[DFT-r2SCAN] Al4V7O16 in R-3m: energy above competing phases = 43 meV/atom
[DFT-r2SCAN] NaPtRhO4 in Pnma: energy above competing phases = 11 meV/atom
[r2SCAN+U] W7PoO24 in P-1: energy above competing phases = 55 meV/atom
[DFT-r2SCAN] Ti3W2NiCu3 in I4mm: energy above competing phases = 18 meV/atom, cohesive energy = 5.31 eV/atom, states at Fermi level = 0.51 per eV per atom
[r2SCAN+rVV10] CsRb3MgBr6 in R-3c: energy above competing phases = 21 meV/atom
[r2SCAN+rVV10] Sr3PbTeSe3 in Pm-3m (remark: with spin-orbit coupling): energy above competing phases = 83 meV/atom
[r2SCAN+rVV10] Ba19Se21 in P-1: energy above competing phases = 47 meV/atom
[DFT-r2SCAN] monoclinic molybdenum(IV) oxide: energy above competing phases = 41 meV/atom
[DFT-r2SCAN] Lu12Zr11PO41N in Cm: energy above competing phases = 146 meV/atom
[DFT-r2SCAN] In15IrV15AsO64 in P1: energy above competing phases = 58 meV/atom
[DFT-r2SCAN] Ba6Ti3Te2O18 in R-3m: energy above competing phases = 15 meV/atom
[r2SCAN+rVV10] CsHf2Ge2S2 in I4/mmm: energy above competing phases = 172 meV/atom, states at Fermi level = 0.35 per eV per atom